{"formula": "C interstitial at the asymmetric 64° (8 -9 1 12)/(3 2 -5 -18) grain boundary in hcp Ru", "case": "MLIP stability rank 9/106 (rank 1 most stable), solute coverage 0.8 atoms/nm²", "xc": "RPBE", "remark": "not checked against measurements", "segregation energy from its most stable site in bulk Ru (negative if bound) [eV]": -1.25}